DFT results

When monoclinic CaGaAl (C2/m) is calculated with r2SCAN, the C44 is 46.2 GPa, the C55 is 30.6 GPa, the C66 is 44.2 GPa, the C15 is 2.2 GPa, the C25 is 13.0 GPa and the C35 is -9.3 GPa. We ran r2SCAN on Ag3VO4 (C2/c) and found that its number of 4d electrons per silver atom in filled states is 9.8, its barycentre of the filled part of the Ag 4d band referenced to the valence band edge Ev is -2.87 eV, its number of 3d electrons per vanadium atom in filled states is 3.0, its barycentre of the filled part of the V 3d band referenced to the valence band edge Ev is -4.55 eV, its number of 2p electrons per oxygen atom in filled states is 4.9 and its barycentre of the filled part of the O 2p band referenced to the valence band edge Ev is -4.05 eV. When triclinic Ba3Ge2B6O16 (P-1) is calculated with r2SCAN, the first-neighbor distance r(B–O) is 1.34 Å, the first-neighbor distance r(Ge–O) is 1.74 Å and the first-neighbor distance r(Ba–O) is 2.67 Å. We ran HSE06 on InSb (P42/mnm) and found that its calculated min. direct gap is 0.41 eV, its calculated electronic band gap Eg with SOC included is 0.16 eV and its calculated direct band gap with SOC is 0.16 eV. As measured, InSb (zincblende, F-43m) has a band gap of 0.17 eV (300 K). When HfCoCu (Cmcm) is calculated with r2SCAN, the mean Bader effective charge QB of Hf is 1.50 e, the mean Bader effective charge QB of Co is -1.07 e and the mean Bader effective charge QB of Cu is -0.42 e. We ran r2SCAN on Na5SrCl7 (Cmcm) and found that its number of 3p electrons per chlorine atom in filled states is 5.8 and its barycentre of the filled part of the Cl 3p band referenced to the valence band edge Ev is -0.95 eV. We ran r2SCAN on cubic Ba2RhPtZn6 (Fm-3m) and found that its number of 5p electrons per barium atom in filled states is 6.0, its barycentre of the filled part of the Ba 5p band referenced to the Fermi energy is -14.28 eV, its number of 4d electrons per rhodium atom in filled states is 8.9, its barycentre of the filled part of the Rh 4d band referenced to the Fermi energy is -2.55 eV, its number of 5d electrons per platinum atom in filled states is 9.4 and its barycentre of the filled part of the Pt 5d band referenced to the Fermi energy is -3.56 eV. When HfZrN2I2 (Pmm2) is calculated with r2SCAN+rVV10, the electron effective mass along b is 0.30 m₀ and the effective mass of electrons along the crystallographic a axis is 0.32 m₀. We ran r2SCAN on orthorhombic Ta14WFe (Cmmm) and found that its calculated band gap Eg is 0.00 eV. We ran r2SCAN on monoclinic SrAg7F12 (Cm) and found that its enthalpy of formation is -1.66 eV per atom. When rhombohedral Sc6O2N (R-3) is calculated with r2SCAN, the number of 3d electrons per scandium atom in filled states is 1.7, the barycentre of the filled part of the Sc 3d band referenced to the Fermi energy is -1.77 eV, the number of 2p electrons per oxygen atom in filled states is 5.0, the barycentre of the filled part of the O 2p band referenced to the Fermi energy is -6.35 eV, the number of 2p electrons per nitrogen atom in filled states is 4.2 and the barycentre of the filled part of the N 2p band referenced to the Fermi energy is -4.14 eV. We ran HSE06 on rhombohedral lithium chromate (R-3) and found that its calculated min. direct gap is 4.43 eV and its calculated electronic band gap Eg with SOC included is 4.40 eV. We ran r2SCAN on monoclinic TlHgRu2O8 (C2/m) and found that its mean atomic volume is 15.9 Å³/atom. We ran r2SCAN on tetragonal PdV4S8 (I-4m2) and found that its mean Bader effective charge QB of Pd is 0.39 e, its mean Bader effective charge QB of V is 1.55 e and its mean Bader effective charge QB of S is -0.82 e. When orthorhombic Li5ReN4 (Pmmn) is calculated with r2SCAN, the C11 is 140 GPa, the C12 is 50.6 GPa, the C13 is 40.2 GPa, the C22 is 148 GPa, the C23 is 36.0 GPa and the C33 is 145 GPa. When tetragonal MnPd9Te2 (P4/mmm) is calculated with r2SCAN, the magnitude of the spin contribution to the manganese magnetic moment in the presence of SOC is 4.24 Bohr magnetons and the net spin moment μS from a spin-orbit calculation is 4.69 μB per formula unit.